Calculated properties

[PBE+D3] Cu2SnF6 [P-31m]: largest spin moment on one atom = 0.133 μB